With TASK, we obtain for MgCrSi4O10 [P4/ncc] a calculated energy gap of 3.0 eV.